Simulation summary

ordered Hf0.5Zr0.5O2 (space group Pc, No. 7), complex formed by a Sr atom occupying a Hf lattice site and a N atom occupying an O lattice site (Sr(Hf)–N(O)), polar orthorhombic phase, Hf and Zr in alternate (001) planes, charge 0, at a 3-fold site of O, C1 symmetry, atom: the defect's N, with 1 O, 1 Hf, 1 Zr and 1 Sr as neighbours / r2SCAN / highest local vibrational mode (LVM) frequency with only this atom allowed to move: 772 cm⁻¹ / Einstein wavenumber along the intermediate principal axis (all other atoms fixed): 606 cm⁻¹ / lowest principal Einstein frequency of the atom with the rest of the lattice held fixed: 343 cm⁻¹
electron-attachment-induced cleavage of vapor-phase TaFCl into neutral TaF and the atomic chlorine anion / r2SCAN-D4//ωB97X-D3(BJ) (remark: not checked against measurements; a ground state's spin is unsure) / reaction threshold energy from thermochemistry at 0 K: 1.83 eV
platinum dialuminide (space group Fm-3m, No. 225), one N atom captured by the Al monovacancy, 4-fold Al-coordinated N, one Pt atom transferred from the Pt to the Al sublattice / RPBE on rescaled r2SCAN geometries (remark: not checked against measurements; a lower, broken-up form of the interstitial isn't counted) / interstitial N–vacancy binding energy without zero-point correction (positive = attractive): 0.83 eV / N–vacancy binding energy (relative to interstitial N, positive for attraction, with r2SCAN ZPE correction): 0.83 eV
neutral W atom interacting with a neutral Au atom in vacuum, lowest-energy electronic solution found, vs. two non-interacting atoms / scalar-relativistic Hartree-Fock (remark: not checked against measurements; lacks spin-orbit coupling, which matters here) / two-body interaction energy at 1.1 Å separation: 195.8 eV / two-body interaction energy at 1.2 Å separation: 124.1 eV / two-body interaction energy at 1.3 Å separation: 80.05 eV / two-body interaction energy at 1.4 Å separation: 52.57 eV / two-body interaction energy at 1.5 Å separation: 35.04 eV / two-body interaction energy at 1.6 Å separation: 23.45 eV
wurtzite AlN (space group P63mc), interstitial C, charge +3, spin 1/2, about C3v symmetry, nucleus: Al with 4 N at 1.81 to 1.94 Å and 1 C at 2.24 Å, 2.24 Å from the atom with the most spin, mean of 3 alike / r2SCAN on HSE06 geometries (remark: this charge is never the stable one; a lower, rearranged state exists; the isotropic part lacks core polarization) / ²⁷Al isotropic hyperfine coupling constant: 1.75 MHz / b(²⁷Al) = (A∥ − A_iso)/2: 0.38 MHz
elementary step CCCCC* → CCC* + C2* on θ-CuAl2(001) with Al termination / RPBE//rev-vdW-DF2 (remark: not checked against measurements; the surface itself rearranges) / ΔE_rxn (species adsorbed separately): 0.56 eV
Mo(CH3NCH2)(N(CH3)2)3 adsorbed on Si-terminated tetragonal MoSi2(112) / optB88-vdW//rev-vdW-DF2 (remark: the same calculation in rev-vdW-DF2 missed its lab check) / ΔEf [Mo(s), CH4(g), NH3(g), H2(g) reference]: 5.80 eV
amorphous HfO2 surface with an OH density of 6.7 nm⁻², reaction Ru(dmbd)(CO)3 → Ru(dmbd)(CO)2* + CO (Ru(dmbd)(CO)3 = tricarbonyl(2,3-dimethylbutadiene)ruthenium), lateral cell area: 1.19 nm² / rev-vdW-DF2//r2SCAN+rVV10 (remark: r2SCAN+rVV10 missed its lab check on barriers; one patch of a glass that a learned potential made; other bonds change too; the saddle may be that of another motion) / reaction barrier from the adsorbed state: 1.79 eV / transition-state energy referenced to the reactants at infinite separation: 0.93 eV
adsorbed HCHO on Al/Rh-terminated RhAl(110) / rev-vdW-DF2 / zero-point energy change on adsorption (ΔZPE): 0.09 eV / sum of net atomic Bader charges over the adsorbate: -0.83 e / adsorption-induced work function change at a coverage of one adsorbate per 1.01 nm²: -0.15 eV / upper end of the adsorbate's harmonic vibrational spectrum: 3006 cm⁻¹
Chevrel-phase Mo3Se4, DFT-r2SCAN optimised crystal structure / r2SCAN / average carrier speed at the Fermi level: 1.61 ×10⁵ m/s
wurtzite Al0.67Sc0.33N doped with O (12.5% of anion sites), charge-compensated by cation vacancies (4.17% of cation sites), no applied stress, one SQS realization with cell contents Al30Sc16N42O6 / PBEsol / low-frequency dielectric constant for E ⊥ c, clamped cell: 9.60 / ε∥(0) for E ∥ c at fixed strain: 13.87
vanadium disilicide (space group P6222, No. 180), vanadium vacancy (Vac(V)) / LAK + defect scattering theory (remark: not checked against measurements; only the initial slope, as a whole at.% may add far less) / direction-averaged residual resistivity per atomic percent in the dilute limit: 74.6 μΩ cm per at.%
the gas-phase reaction Ru(cyclo[CHCHCHCHN])(EtCp) + C6H5OH → Ru(OC6H5)(EtCp) + cyclo[CHCHCHCHNH], second reactant: a molecular model of a phenolic hydroxyl; surface modeled: an oxidised carbon mask, or a resist / transition-state theory with Eckart tunneling on PBE0-D3(BJ)//ωB97X-D3(BJ) (remark: not checked against measurements) / log₁₀ of the rate coefficient in cm³ molecule⁻¹ s⁻¹ at 100 °C in the high-pressure limit: -27.9 / log₁₀ of the rate coefficient in cm³ molecule⁻¹ s⁻¹ at 200 °C in the high-pressure limit: -25.3 / log₁₀ of the rate coefficient in cm³ molecule⁻¹ s⁻¹ at 300 °C in the high-pressure limit: -23.7 / log₁₀ of the rate coefficient in cm³ molecule⁻¹ s⁻¹ at 400 °C in the high-pressure limit: -22.5
gas-phase dissociative ionization e⁻ + GeMe2Cl → GeMeCl⁺ + CH3 + 2 e⁻ / CCSD(T)//ωB97X-D3(BJ) (remark: not checked against measurements) / reaction threshold energy from thermochemistry at 0 K: 10.56 eV
ruthenium monosilicide (space group Pm-3m, No. 221), diffusion of interstitial O, P_H2O = P_H2 = 1 bar, hypothetical dilute solution with compound formation suppressed / RPBE + harmonic transition-state theory on rescaled r2SCAN geometries and vibrations (remark: not checked against measurements; reaching this path from the most stable site may cost more) / log₁₀[Φ/(atoms m⁻¹ s⁻¹)] at 100 °C: -42.4 / log₁₀[Φ/(atoms m⁻¹ s⁻¹)] at 400 °C: -14.3 / log₁₀[Φ/(atoms m⁻¹ s⁻¹)] at 800 °C: -1.2
amorphous In-Ga-Zn oxide (In:Ga:Zn = 2:1:3), Zn atom (bonded to 4 O; 2.46 Å from the defect) at interstitial H (charge -1; as a hydroxyl; nearest metals Zn at 2.3 Å, Zn at 2.4 Å, Zn at 2.5 Å, In at 2.5 Å and Zn at 2.7 Å) / r2SCAN (remark: such values missed their lab check; a learned potential made the glass; it may ionize in a larger cell; metals trap two of the electrons, and in HSE06 such forms are almost never as stable as charge +1; includes a lasting rearrangement of the glass) / ⁶⁷Zn quadrupolar coupling constant C_Q: 38.6 MHz / asymmetry parameter η of the electric field gradient tensor: 0.42